DFT results

orthorhombic (Pca2_1) Hf₀.₅Zr₀.₅O₂(001) ferroelectric capacitor with Ti-terminated TiB₂(0001) electrodes at zero bias, thickness = 8 cation planes, ordered alloy configuration, misfit strain applied to the AlB₂-type TiB₂ electrodes, abrupt interfaces and a single domain assumed, polarization w.r.t. nonpolar cubic fluorite by HSE06 band edges on the r2SCAN+rVV10 line-up (remark: this method missed its lab check; a band edge is near the Fermi level in r2SCAN+rVV10, so carriers may spill into the film) -> electron barrier (interface that the polarization points away from) 1.22 eV, electron barrier (interface that the polarization points toward) 0.62 eV, hole barrier (interface that the polarization points away from) 4.53 eV, hole barrier (interface that the polarization points toward) 5.13 eV
aqueous conversion of [Fe(CN)4(H2O)2]²⁻ (octahedral, singlet, ligand bound by 4 C) to [Fe(CN)4]²⁻ (tetrahedral, quintet, ligand bound by 4 C), balanced by liquid water; ligand, in any protonation state: cyanide by PBE0-D3(BJ)/SMD//B3LYP-D4 with no outer waters (remark: not checked against measurements; a species may have a lower form) -> standard Gibbs energy change at 25 °C -34.6 kJ/mol
gas-phase reaction W(OMe)6 → WH(OMe)5 + HCHO by PBE0-D3(BJ) -> magnitude of the transition state's imaginary frequency 168 cm-1, C-H distance in the transition state (breaking bond) 1.704 Å, W-O distance in the transition state (breaking bond) 2.973 Å, W-H distance in the transition state (forming bond) 1.757 Å
gas-phase reaction AlCl2(OiPr) → AlCl(OiPr) + Cl by a collision-limit estimate on ωB97M-V//PBE0-D3(BJ) (remark: not checked against measurements) -> log10 of an upper bound on the high-pressure rate constant in s⁻¹ (200 °C) -37.9, log10 of an upper bound on the high-pressure rate constant in s⁻¹ (300 °C) -28.3, log10 of an upper bound on the high-pressure rate constant in s⁻¹ (400 °C) -21.6
Mo vacancy on Mo/Si-terminated A15 Mo3Si(100), non-reconstructed surface, lowest-γ termination by DFT (PBEsol) (remark: not checked against measurements) -> effective formation energy (against the bulk, stoichiometric crystal at 300 °C) 0.98 eV
oxygen vacancy complexed with 2 F in the vicinity of the interface of amorphous Al₂O₃ with bixbyite-type In₂O₃(001), depth in a-Al₂O₃ = 1.9 Å, relative to interface 1 by hybrid DFT (HSE06) (remark: one site in one model; shallow levels aren't counted) -> stable charge across the gap of bixbyite In2O3 0.00 e
adsorbate reaction SiCl* + H* ⟶ HCl* + Si* on the (111) surface of copper by RPBE//rev-vdW-DF2 (remark: not checked against measurements) -> reaction energy (each species adsorbed separately) 1.36 eV
gas-phase reaction Pt(C5Me5)2 → Pt(C5Me5) + C5Me5 by r2SCAN-D4//PBE0-D3(BJ) (remark: not checked against measurements) -> bond dissociation enthalpy at 298 K 303.7 kJ/mol
GeH₂Cl + F⁻ channel of DEA to gaseous GeH₂FCl by CCSD(T)//ωB97X-D3(BJ) (remark: not checked against measurements) -> thermochemical threshold energy at 0 K 2.10 eV
amorphous indium gallium zinc oxide with an atomic ratio of In:Ga:Zn = 2:1:3, In atom (bonded to 6 O; to 5 O without the defect; 3.57 Å from the defect) at interstitial H (charge -1; as a hydroxyl; nearest metals Zn at 2.4 Å, Ga at 2.5 Å, In at 2.7 Å, In at 2.7 Å and In at 2.7 Å) by LAK on r2SCAN geometries (remark: such values missed their lab check, which had only other elements; a learned potential made the glass; metals trap two of the electrons, and in HSE06 such forms are almost never as stable as charge +1; includes a lasting rearrangement of the glass) -> quadrupole coupling C_Q of ¹¹⁵In -71 MHz
reaction Co(Cp)* → Co* + (Cp)* on Co(0001) by harmonic transition-state theory on optB88-vdW//rev-vdW-DF2 (remark: the same calculation in rev-vdW-DF2 missed its lab check on barriers; the saddle has no imaginary mode on a rigid slab) -> log10 of the forward rate constant in s⁻¹ (200 °C) 5.8, log10 of the forward rate constant in s⁻¹ (300 °C) 6.9, log10 of the forward rate constant in s⁻¹ (400 °C) 7.6, log10 of the backward rate constant in s⁻¹ (300 °C, per site at unit coverages) 9.0
amorphous indium gallium zinc oxide with an atomic ratio of In:Ga:Zn = 1:3:6, O atom (bonded to 4 Zn; 2.88 Å from the defect) at an O vacancy holding two H (charge 0; as two H on metals; the missing O was bonded to 1 In, 1 Ga and 2 Zn; nearest metals Ga at 1.8 Å, Zn at 1.8 Å, Zn at 2.5 Å, In at 2.9 Å and Zn at 3.5 Å) by LAK on r2SCAN geometries (remark: such values missed their lab check; a learned potential made the glass; includes a lasting rearrangement of the glass) -> quadrupole coupling C_Q of ¹⁷O 1.54 MHz
amorphous indium gallium zinc oxide with an atomic ratio of In:Ga:Zn = 1:2:1, 12 non-hydroxyl O atoms (those within 4 Å of the defect) at interstitial H (charge +1; as a hydroxyl; nearest metals Zn at 2.3 Å, Ga at 2.5 Å, In at 2.7 Å, Zn at 2.8 Å and Ga at 3.0 Å) by DFT (r2SCAN) (remark: not checked against measurements; a learned potential made the glass; includes a lasting rearrangement of the glass; without the cell's charged background, about 0.2 eV higher per unit of positive charge) -> mean initial-state O 1s binding-energy shift (relative to the same atoms without the defect) 0.00 eV
hydroxylated m-HfO₂(-111) with 2.3 terminal and 2.3 bridging OH groups per nm², reaction O-H* + (O)2Hf(NMe2)2* → (O)3Hf(NMe2)* + HNMe2 (later ligand exchange; following O-H* + Hf(NMe2)4 → O-Hf(NMe2)3* + HNMe2 and then O-H* + O-Hf(NMe2)3* → (O)2Hf(NMe2)2* + HNMe2; the grafted Hf is bonded to four O of the surface), 1.31 nm² supercell by transition-state theory on RPBE//r2SCAN+rVV10 (remark: r2SCAN+rVV10 missed its lab check on barriers; may be largely strain; the products lie above the transition state) -> log10 of the rate constant of crossing the barrier in s⁻¹ (from the start of the path, 100 °C) 2.5, log10 of the rate constant of crossing the barrier in s⁻¹ (from the start of the path, 200 °C) 4.6, log10 of the rate constant of crossing the barrier in s⁻¹ (from the start of the path, 300 °C) 5.9, log10 of the rate constant of crossing the barrier in s⁻¹ (from the start of the path, 400 °C) 6.9
alpha-Al2O3 (space group R-3c), Si on Al's site next to a vacancy of O, charge 0, spin 1/2, about C1 symmetry, nucleus: Al with 5 O at 1.85 to 2.00 Å, 3.48 Å from the atom with the most spin by PBEsol on HSE06 geometries (remark: this charge is never the stable one; the isotropic part lacks core polarization) -> isotropic ²⁷Al hyperfine coupling a 256 MHz, axial ²⁷Al hyperfine coupling b (A∥ = a + 2b) 13.6 MHz
oxygen vacancy complexed with NH in the vicinity of the SiO₂/InGaZnO₄ interface (both amorphous, model 2), depth in a-InGaZnO₄ = 2.3 Å, relative to interface 1 by hybrid DFT (HSE06) (remark: one site in one model; the passivant doesn't stay bonded at the defect; includes a wider rearrangement of the stack; this method missed its lab check) -> transition level above valence band of amorphous InGaZnO4 (+2/0) 1.59 eV
amorphous Si3N4 with 4.3 NH2 and 4.3 NH per nm², reaction Mo(MeCp)(CO)2(NO) → Mo(MeCp)(CO)(NO)* + CO (Mo(MeCp)(CO)2(NO) = dicarbonyl(methylcyclopentadienyl)(nitrosyl)molybdenum), 1.16 nm² cell, gas at 10 Pa by transition-state theory on rev-vdW-DF2//r2SCAN+rVV10 (remark: this method missed its lab check on sticking probabilities; its edge-sharing tetrahedra may be unusually reactive; one patch of a glass that a learned potential made; the slab has a lower form) -> log10 of the net rate per site in s⁻¹, ignoring competing reactions (150 °C) -8.7, log10 of the net rate per site in s⁻¹, ignoring competing reactions (250 °C) -7.3, log10 of the net rate per site in s⁻¹, ignoring competing reactions (350 °C) -6.4, log10 of the net rate per site in s⁻¹, ignoring competing reactions (450 °C) -5.7
bare Ru(0001), reaction HfCp(NMe2)3 → C11H22HfN3* + H* (by C-H scission; HfCp(NMe2)3 = (cyclopentadienyl)tris(dimethylamido)hafnium) at a full inhibitor layer of methanethiol (bound by MeSH → CH3S* + ½ H2; 6.3 per nm²), less one molecule per cell,, 1.57 nm² cell, gas at 10 Pa by transition-state theory on r2SCAN+rVV10 (remark: not checked against measurements; assumes that the H is carried off; the inhibitors move aside, over an unknown barrier; with estimated vibrations) -> log10 of the net rate per site in s⁻¹, ignoring competing reactions (150 °C) -5.1, log10 of the net rate per site in s⁻¹, ignoring competing reactions (250 °C) -5.4, log10 of the net rate per site in s⁻¹, ignoring competing reactions (350 °C) -5.7
cubic scandium oxide (space group Ia-3, no. 206), C at an interstitial site (Cᵢ) by DFT (r2SCAN) (remark: the spin is unsure; a lower state may be missing) -> unpaired electrons (charge +4) 0.0, unpaired electrons (charge +2) 0.0, unpaired electrons (charge +1) 1, unpaired electrons (charge 0) 0.0, local moment on the C atom (charge +1, in its PAW sphere) 0.34 μB
InGaZnO4 (space group P2/m), Mg on Zn's site next to interstitial H, Ga and Zn ordered in rows, charge +1, C1 symmetry, local vibrational mode: the 2nd highest of 3, a bend or wag of H across its bond to O by HSE06 at r2SCAN's lattice -> harmonic wavenumber 877 cm-1
hydrogen interstitial (H_i) in the vicinity of the interface between HfO₂/SiO₂ and Si₀.₅Ge₀.₅(001) coherently strained to silicon, 0.3 Å into the Si0.5Ge0.5 from interface 1, the upper (001) face of Si0.5Ge0.5 against SiO2, bonded to 1 Ge + 1 Si at charge +1, bonded to 1 Si at charge -1 by hybrid DFT (HSE06) (remark: one site in one model) -> net spin moment (charge state +1) 0.00 μB, length of the H atom's shortest bond, to Si (charge state +1) 1.591 Å, intrinsic atomic orbital (IAO) charge of the H atom (charge state +1) -0.15 e
nickel monosilicide (space group Pnma, no. 62), MnP-type, b < a < c, equibiaxial tensile strain in the (010) plane, relaxed along the plane normal by DFT (r2SCAN) -> distance between the Ni-Ni neighbours that the load stretches most (at 3.5% biaxial strain) 2.733 Å, distance between the Ni-Ni neighbours that the load stretches most (at 4% biaxial strain) 2.746 Å, distance between the Ni-Ni neighbours that the load stretches most (at 6% biaxial strain) 2.798 Å, distance between the Ni-Ni neighbours that the load stretches most (at 8% biaxial strain) 2.849 Å, distance between the Ni-Ni neighbours that the load stretches most (at 10% biaxial strain) 2.901 Å, distance between the Ni-Ni neighbours that the load stretches most (at 12% biaxial strain) 2.953 Å
gallium nitride, Mg–F complex (Mg_Ga–Fᵢ), charge -2, atom: Mg with 1 F at 1.88 Å and 4 N at 2.05 to 2.14 Å, part of the defect by PBEsol ΔSCF on r2SCAN geometries (remark: such values missed their lab check, which had only other elements; the frozen core may make Mg's shifts 10 to 20% too large) -> core-level Mg 2p binding-energy shift (relative to Mg on Ga's site at charge -1) -0.32 eV
hexagonal La2O3 (space group P-3m1), interstitial H next to interstitial O, charge 0, spin 1/2, about Cs symmetry, nucleus: La with 7 O at 2.29 to 2.96 Å and 1 H at 2.81 Å, 4.1 Å from the atom with the most spin by hybrid DFT (HSE06) (remark: this charge is never the stable one) -> net spin on the atom (in its Voronoi cell) 0.017 electrons, net s spin on the atom (in its PAW sphere) 0.002 electrons, net p spin on the atom (in its PAW sphere) 0.009 electrons, net d spin on the atom (in its PAW sphere) 0.005 electrons, net f spin on the atom (in its PAW sphere) 0.003 electrons
gas-phase reaction Ge(SiH3)4 → Ge(SiH3)3 + SiH3 by r2SCAN-D4//PBE0-D3(BJ) -> bond dissociation enthalpy at 298 K 271.3 kJ/mol
the gas-phase dissociative electron attachment e⁻ + CuF(NH2) → CuF⁻ + NH2 by PBE0-D3(BJ)//ωB97X-D3(BJ) (remark: not checked against measurements; the double hybrid and the other functionals disagree) -> thermochemical threshold energy at 0 K 1.40 eV
bare W(110), reaction [C8H20NSi]* + Hf(NMe2)4 → NMe2* + [C8H20NSi]Hf(NMe2)3* (Hf(NMe2)4 = tetrakis(dimethylamido)hafnium) at a full inhibitor layer of butyl(dimethylamino)dimethylsilane (bound by SiMe2(nBu)(NMe2) → SiC8H20N* + ½ H2; 2.0 per nm²), less one molecule per cell,, 1.48 nm² cell by optB88-vdW//r2SCAN+rVV10 (remark: not checked against measurements) -> reaction energy (from the separated reactants to the adsorbed products) -0.41 eV
AlCl₃ adsorbate on a bare germanium (100) substrate, p(2×2) buckled-dimer surface, coverage 0.78 × 10¹⁴ cm⁻², molecular state by r2SCAN+rVV10 -> net Bader charge on the adsorbate -0.03 e, vacuum level shift on adsorption 0.69 eV
polar orthorhombic (Pca21) Hf0.5Zr0.5O2 with Ge on 6.25% of the cation sites, stress-free, one quasi-random Hf15Zr15Ge2O64 cell, uniform polarization reversal with the polar and spacer layers swapping roles by r2SCAN+rVV10 (remark: another path to the same state is lower) -> volume per cation site (at the transition state) 35.29 Å³, calculated band gap (at the transition state) 4.70 eV
CoVB₃ (space group Cmcm, no. 63), DFT-r2SCAN optimised structure, c0 < a0 < b0 by r2SCAN + Boltzmann transport with a constant mean free path (remark: this method missed its lab check; the mean Hall coefficient's sign depends on the scattering that is assumed; so anisotropic that a polycrystal's value can lie far from the mean) -> ordinary weak-field Hall coefficient at 295 K (negative if electron-like) (field along a) -1.05 ×10⁻¹⁰ m³/C, ordinary weak-field Hall coefficient at 295 K (negative if electron-like) (field along b) -2.27 ×10⁻¹⁰ m³/C, ordinary weak-field Hall coefficient at 295 K (negative if electron-like) (field along c) 1.51 ×10⁻¹⁰ m³/C, ordinary weak-field Hall coefficient at 295 K (negative if electron-like) (averaged over directions) -0.602 ×10⁻¹⁰ m³/C
fully strained GaP on Si(001), Si atom (bonded to 2 P at 2.30 Å and 2 Si at 2.33 Å; at the interface) in a stack by PBEsol ΔSCF on HSE06 geometries (remark: atoms' shifts narrowly missed their lab check; one small model of the interface; the frozen core made Si's shifts 12% too large in test molecules) -> core-level Si 2p binding-energy shift (relative to the mean line inside the Si) 0.83 eV, initial-state part of the Si 2p shift (relative to the mean line inside the Si) 0.76 eV, final-state (screening) part of the Si 2p shift (relative to the mean line inside the Si) 0.07 eV
zirconium (space group P6₃/mmc, no. 194), Coᵢ migration by DFT (r2SCAN) -> magnetic moment of Co (at the transition state) 0.0 μB, relaxation volume (at the transition state) 12.9 Å³, shortest Co-Zr distance (at the transition state) 2.26 Å